[DFT (r2SCAN)] Si₃Ge (P-4m2) with a substitutional C concentration of 2.5×10²⁰/cm³ (2.08% of Ge lattice sites), periodically doped ordered alloy, neutral impurities, r2SCAN cell parameters from before doping (remark: not checked against measurements): mean linear lattice strain if the cell were freed = -0.234 %, lattice strain along c if the cell were freed = -0.252 %, lattice strain perpendicular to c if the cell were freed = -0.225 %, linear lattice strain per dopant density = -9.30 Å³, calculated change in the band gap from the dopants' lattice strain alone = -0.014 eV
[DFT (r2SCAN)] InAs (F-43m) at a substitutional Si doping level of 2.8×10²⁰ cm⁻³ (As-site dopant fraction x = 1.56%), periodically arranged neutral dopants, cell fixed to the undoped r2SCAN+rVV10 one (remark: not checked against measurements): mean linear lattice strain if the cell were freed = -0.017 %, linear lattice strain per dopant density = -0.61 Å³, calculated change in the band gap from the dopants' lattice strain alone = 0.003 eV
[DFT (r2SCAN)] Al-doped InGaZnO₄ (R3m, 11.1% of Zn sites substituted, 1.4×10²¹ cm⁻³), Ga and Zn ordered into distinct layers, neutral dopants in a periodic supercell, r2SCAN lattice constants of the pristine crystal (remark: not checked against measurements): mean linear lattice strain if the cell were freed = 0.017 %, lattice strain along c if the cell were freed = -0.126 %, lattice strain perpendicular to c if the cell were freed = 0.088 %, linear lattice strain per dopant density = 0.12 Å³, calculated change in the band gap from the dopants' lattice strain alone = 0.002 eV
[DFT (r2SCAN)] Te-doped Ge (Fd-3m, 8.1×10²⁰ cm⁻³, 1.85 at.% substitutional Te), periodic dopants in the neutral charge state, lattice vectors of the r2SCAN-relaxed undoped host (remark: rough, as the carriers share unlike valleys): mean linear lattice strain if the cell were freed = 0.589 %, linear lattice strain per dopant density = 7.27 Å³
[DFT (r2SCAN)] heavily tellurium-doped 3C-SiC (F-43m) with 1.56% silicon-site substitution (7.6×10²⁰ cm⁻³), periodic dopants in the neutral charge state, lattice vectors of the r2SCAN-relaxed undoped host (remark: not checked against measurements): mean linear lattice strain if the cell were freed = 0.202 %, linear lattice strain per dopant density = 2.67 Å³, calculated change in the band gap from the dopants' lattice strain alone = 0.004 eV
[DFT (r2SCAN)] GaN (space group P6_3mc) doped with 9.2×10²⁰ cm⁻³ of Si replacing 2.08% of the N atoms, periodic dopants in the neutral charge state, lattice vectors of the r2SCAN-relaxed undoped host (remark: not checked against measurements): mean linear lattice strain if the cell were freed = 0.517 %, lattice strain along c if the cell were freed = 0.696 %, lattice strain perpendicular to c if the cell were freed = 0.427 %, linear lattice strain per dopant density = 5.64 Å³, calculated change in the band gap from the dopants' lattice strain alone = -0.113 eV
[DFT (r2SCAN)] Tl-doped Si (Fd-3m, 3.12 at.% substitutional Tl, 1.5×10²¹ cm⁻³), periodic dopants in the neutral charge state, lattice vectors of the r2SCAN-relaxed undoped host: mean linear lattice strain if the cell were freed = 0.632 %, linear lattice strain per dopant density = 4.08 Å³
[DFT (r2SCAN)] SiGe (F-43m) at a substitutional Sn doping level of 2.2×10²⁰ cm⁻³ (Si-site dopant fraction x = 0.926%), periodically doped ordered alloy, neutral impurities, r2SCAN cell parameters from before doping (remark: not checked against measurements): mean linear lattice strain if the cell were freed = 0.089 %, linear lattice strain per dopant density = 4.09 Å³, calculated change in the band gap from the dopants' lattice strain alone = 0.004 eV
[DFT (r2SCAN)] Te-doped GaAs (F-43m, 6.25% of As sites substituted, 1.4×10²¹ cm⁻³), periodic dopants in the neutral charge state, lattice vectors of the r2SCAN-relaxed undoped host (remark: rough, as the carriers share unlike valleys): mean linear lattice strain if the cell were freed = 0.873 %, linear lattice strain per dopant density = 6.36 Å³
[DFT (r2SCAN)] Ge-doped Si (Fd-3m, 2.3×10²⁰ cm⁻³, 0.463 at.% substitutional Ge), periodic dopants in the neutral charge state, lattice vectors of the r2SCAN-relaxed undoped host (remark: the relaxation didn't fully converge): mean linear lattice strain if the cell were freed = 0.018 %, linear lattice strain per dopant density = 0.76 Å³
[DFT (r2SCAN)] InGaZnO4 (R3m) with Al on 25% of the Zn sites (3.1×10²¹ cm⁻³), crystal with Ga and Zn in separate layers, periodic array of neutral dopants, at the undoped r2SCAN lattice (remark: not checked against measurements): mean linear lattice strain if the cell were freed = 0.037 %, lattice strain along c if the cell were freed = -0.323 %, lattice strain perpendicular to c if the cell were freed = 0.217 %, linear lattice strain per dopant density = 0.12 Å³, calculated change in the band gap from the dopants' lattice strain alone = 0.005 eV
[DFT (r2SCAN)] SnO₂:Si (P42/mnm, 2.08% of Sn sites, [Si] = 5.7×10²⁰ cm⁻³), periodic dopants in the neutral charge state, lattice vectors of the r2SCAN-relaxed undoped host (remark: not checked against measurements): mean linear lattice strain if the cell were freed = -0.267 %, lattice strain along c if the cell were freed = -0.342 %, lattice strain perpendicular to c if the cell were freed = -0.229 %, linear lattice strain per dopant density = -4.64 Å³, calculated change in the band gap from the dopants' lattice strain alone = 0.096 eV
[DFT (r2SCAN)] InAs (F-43m) at a substitutional Cd doping level of 6.6×10²⁰ cm⁻³ (In-site dopant fraction x = 3.7%), periodically arranged neutral dopants, cell fixed to the undoped r2SCAN+rVV10 one (remark: not checked against measurements): mean linear lattice strain if the cell were freed = -0.037 %, linear lattice strain per dopant density = -0.56 Å³, calculated change in the band gap from the dopants' lattice strain alone = 0.006 eV
[DFT (r2SCAN)] Si₃Ge (P-4m2) containing 1.5×10²¹ B atoms/cm³ in place of 12.5% of the Ge atoms, periodically doped ordered alloy, neutral impurities, r2SCAN cell parameters from before doping (remark: not checked against measurements): mean linear lattice strain if the cell were freed = -1.036 %, lattice strain along c if the cell were freed = -1.060 %, lattice strain perpendicular to c if the cell were freed = -1.024 %, linear lattice strain per dopant density = -6.87 Å³, calculated change in the band gap from the dopants' lattice strain alone = -0.067 eV
[DFT (r2SCAN)] SiGe (F-43m) at a substitutional P doping level of 3.7×10²⁰ cm⁻³ (Si-site dopant fraction x = 1.56%), periodically doped ordered alloy, neutral impurities, r2SCAN cell parameters from before doping (remark: not checked against measurements): mean linear lattice strain if the cell were freed = -0.035 %, linear lattice strain per dopant density = -0.94 Å³, calculated change in the band gap from the dopants' lattice strain alone = -0.002 eV
[DFT (r2SCAN)] GaAs (F-43m) with C on 6.25% of the Ga sites (1.4×10²¹ cm⁻³), periodic array of neutral dopants, at the undoped r2SCAN lattice: mean linear lattice strain if the cell were freed = -0.837 %, linear lattice strain per dopant density = -6.09 Å³
[DFT (r2SCAN)] Sc-doped InAs (F-43m, 6.25% of In sites substituted, 1.1×10²¹ cm⁻³), periodically arranged neutral dopants, cell fixed to the undoped r2SCAN+rVV10 one (remark: not checked against measurements): mean linear lattice strain if the cell were freed = 0.008 %, linear lattice strain per dopant density = 0.07 Å³, calculated change in the band gap from the dopants' lattice strain alone = -0.001 eV
[DFT (r2SCAN)] N-doped Ge (Fd-3m, 8.1×10²⁰ cm⁻³, 1.85 at.% substitutional N), periodic dopants in the neutral charge state, lattice vectors of the r2SCAN-relaxed undoped host: mean linear lattice strain if the cell were freed = -0.551 %, linear lattice strain per dopant density = -6.81 Å³
[DFT (r2SCAN)] GaAs (F-43m) with Cd on 6.25% of the Ga sites (1.4×10²¹ cm⁻³), periodic array of neutral dopants, at the undoped r2SCAN lattice: mean linear lattice strain if the cell were freed = 0.414 %, linear lattice strain per dopant density = 3.02 Å³
[DFT (r2SCAN)] GaAs (F-43m) at a substitutional C doping level of 8.1×10²⁰ cm⁻³ (Ga-site dopant fraction x = 3.7%), periodic dopants in the neutral charge state, lattice vectors of the r2SCAN-relaxed undoped host: mean linear lattice strain if the cell were freed = -0.494 %, linear lattice strain per dopant density = -6.08 Å³
[DFT (r2SCAN)] Si (Fd-3m) with As on 1.56% of the Si sites (7.7×10²⁰ cm⁻³), periodic array of neutral dopants, at the undoped r2SCAN lattice: mean linear lattice strain if the cell were freed = -0.001 %, linear lattice strain per dopant density = -0.02 Å³
[DFT (r2SCAN)] heavily boron-doped 3C-SiC (F-43m) with 0.926% carbon-site substitution (4.5×10²⁰ cm⁻³), periodic dopants in the neutral charge state, lattice vectors of the r2SCAN-relaxed undoped host (remark: not checked against measurements): mean linear lattice strain if the cell were freed = 0.073 %, linear lattice strain per dopant density = 1.64 Å³, calculated change in the band gap from the dopants' lattice strain alone = 0.001 eV
[DFT (r2SCAN)] W-doped InGaZnO₄ (R3m, 25% of Ga sites substituted, 3.1×10²¹ cm⁻³), crystal with Ga and Zn in separate layers, periodic array of neutral dopants, at the undoped r2SCAN lattice, site symmetry m (remark: not checked against measurements; another form is close in energy, and other methods may prefer it): mean linear lattice strain if the cell were freed = 0.873 %, lattice strain along c if the cell were freed = 0.620 %, lattice strain perpendicular to c if the cell were freed = 1.000 %, linear lattice strain per dopant density = 2.85 Å³, calculated change in the band gap from the dopants' lattice strain alone = -0.095 eV
[DFT (r2SCAN)] C-doped InP (F-43m, 6.25% of In sites substituted, 1.2×10²¹ cm⁻³), neutral dopants periodically arranged on sites of 3m symmetry, undoped lattice constants from r2SCAN+rVV10 (remark: not checked against measurements; another form is close in energy, and other methods may prefer it): mean linear lattice strain if the cell were freed = -1.142 %, linear lattice strain per dopant density = -9.32 Å³, calculated change in the band gap from the dopants' lattice strain alone = 0.200 eV